* SiBrCl2(ads) → SiBrCl(ads) + Cl(ads) on hexagonal MoSi2(10-11) (Si termination): rev-vdW-DF2 (remark: the surface itself rearranges) d(Si–Cl) at the transition state for the bond being cleaved 2.81 Å, abs(ν_imag) at the TS, rigid slab 118 1/cm, q_ads(TS), net Bader charge -0.69 e, E_ZPE(TS) − E_ZPE(IS) -0.03 eV
* the reaction SiHCl3* → SiHCl2* + Cl* on Rh(111): rev-vdW-DF2 (remark: it probably has a faster way to split) d(Si–Cl) at the transition state for the bond being cleaved 2.09 Å, abs(ν_imag) at the TS, rigid slab 139 1/cm, q_ads(TS), net Bader charge -0.02 e, E_ZPE(TS) − E_ZPE(IS) -0.01 eV
* the reaction SiCl3OH* → SiCl2OH* + Cl* on Ru/Si-terminated CsCl-type RuSi(110): rev-vdW-DF2 d(Si–Cl) at the transition state for the bond being cleaved 2.15 Å, abs(ν_imag) at the TS, rigid slab 93 1/cm, q_ads(TS), net Bader charge -0.18 e, E_ZPE(TS) − E_ZPE(IS) 0.01 eV